DFT results

At the r2SCAN+rVV10 level, AgBi2GaO5 [P-1] shows a theoretical smallest direct gap of 2.42 eV.

At the r2SCAN with spin-orbit coupling, self-consistent level, Ta2Mn3Co [R-3m] shows a magnetic anisotropy constant K (r²SCAN, self-consistent) of 9.83 MJ/m³ and a magnetocrystalline anisotropy energy per magnetic site in r2SCAN with self-consistent spin-orbit coupling of 1.263 meV.

According to DFT (r2SCAN), Mg2Pd6Pt [P42/mnm] has a rigidity modulus of 54 GPa and a Young modulus of 146 GPa.

At the DFT (r2SCAN) level, VBe2 [Fd-3m] shows an E_form of -0.2 eV/atom.

At the r2SCAN+U level, CuMoO2 [R-3m] shows a net magnetization per magnetic atom after relaxation of the spin directions of 0.00 μ_B.

According to r2SCAN+U, ZnMn4O5 [P63mc] has a largest atomic magnetic moment of 4.00 μ_B, a magnetization of 0.00 T and a lowest energy among non-FM spin configurations, referenced to FM of -137 meV per magnetic atom.

According to hybrid DFT (HSE06), TlCd2AuS4 [I4/m] has a theoretical smallest direct gap of 1.31 eV.

According to DFT (r2SCAN), Ti5Ta5N8 [P63/mmc] has an E_form of -1.5 eV/atom.

According to r2SCAN+rVV10, CrMnAsF [Pmmn] has a crystallographic density Dx of 5.07 g/cm³, an E_compound − E_competing phases of 203 meV atom⁻¹, an E_coh of 3.90 eV/atom and a N(EF) of 0.29 per eV per atom.

According to DFT (r2SCAN), the (0 0 1) face of MnFeCo [I4mm] has a surface energy γ of 1.7 J/m².

At the DFT (r2SCAN) level, TmFePt6 [P4/mmm] (remark: 4f moments left out) shows a largest atomic magnetic moment of 3.65 μ_B, a magnetization of 0.48 T, an unsigned degree of spin polarisation at EF of 4 % and a lowest energy among non-FM spin configurations, referenced to FM of 22 meV per magnetic atom.

At the DFT (r2SCAN) level, Hg2ZnO2 [C2] shows a crystallographic density Dx of 9.93 g/cm³, an E_compound − E_competing phases of 52 meV atom⁻¹ and an E_coh of 2.38 eV/atom.

According to DFT (r2SCAN), Ba2SmMgN3 [P21/m] has a mean atomic volume of 22 A^3/atom.

At the r2SCAN+rVV10 level, Cu5AgP2 [P4mm] shows an E_form of -0.1 eV/atom.

At the DFT (r2SCAN) level, Rb6Ti7Te14 [R-3] (remark: the magnetic order is undecided) shows a magnetic moment per atom of 0.2 μB/atom.

According to DD-r2SCANH, AlPO4 [Pnma] has a theoretical band gap Eg of 10.7 eV. Experimentally, AlPO4 (phase not stated) has an optical gap of 8.1 eV.